Task: estimate the PET-OMat-S (machine-learned potential) result for FeCoNi₃ in I4mm.
Answer: stiffness matrix element C44 101.9 GPa, Poisson's ratio (Hill) 0.314, polycrystalline longitudinal sound velocity 5.631 km s⁻¹, isotropic aggregate VS 2.934 km s⁻¹ and elastic-constant Debye temperature TD 439.9 K

Q: What does PET-MAD-S 1.6 (machine-learned potential) give for Au₂CuSn₃ in P6₃22?
A: The stiffness matrix element C44 is 24.70 GPa and the Poisson's ratio (Hill) is 0.402.

Q: What does PET-OMat-S (machine-learned potential) give for LaNiCuGa in R3m?
A: The stiffness matrix element C44 is 18.09 GPa, the Poisson's ratio (Hill) is 0.347, the polycrystalline longitudinal sound velocity is 3.918 km s⁻¹, the isotropic aggregate VS is 1.898 km s⁻¹ and the elastic-constant Debye temperature TD is 237.5 K.

Task: estimate the EAM (force field) result for Ag4Al5 in I4/mmm.
Answer: stiffness matrix element C44 38.65 GPa, Poisson's ratio (Hill) 0.369, polycrystalline longitudinal sound velocity 4.789 km s⁻¹, isotropic aggregate VS 2.182 km s⁻¹ and elastic-constant Debye temperature TD 286.6 K

Task: estimate the SevenNet-l3i5 (machine-learned potential) result for CsMnBr₃ in P6₃/mmc (remark: not the ground state).
Answer: stiffness matrix element C44 1.48 GPa and Poisson's ratio (Hill) 0.348
As measured, it has a C44 of 2.9 GPa (single crystal, 298 K, ultrasonic phase comparison).

Task: estimate the PET-OMat-S (machine-learned potential) result for LaRu₂GeP in I4mm.
Answer: stiffness matrix element C44 74.06 GPa, Poisson's ratio (Hill) 0.242, polycrystalline longitudinal sound velocity 5.149 km s⁻¹, isotropic aggregate VS 3.003 km s⁻¹ and elastic-constant Debye temperature TD 377.9 K

Task: estimate the MACE-MPA-0 (machine-learned potential) result for Y₂Ir₃Rh in R3̄m.
Answer: stiffness matrix element C44 62.64 GPa, Poisson's ratio (Hill) 0.337, polycrystalline longitudinal sound velocity 4.576 km s⁻¹, isotropic aggregate VS 2.270 km s⁻¹ and elastic-constant Debye temperature TD 288.3 K

Task: estimate the SevenNet-0 (machine-learned potential) result for ScZrSe₃ in P6̄c2.
Answer: stiffness matrix element C44 22.66 GPa, Poisson's ratio (Hill) 0.195, polycrystalline longitudinal sound velocity 3.447 km s⁻¹, isotropic aggregate VS 2.121 km s⁻¹ and elastic-constant Debye temperature TD 239.1 K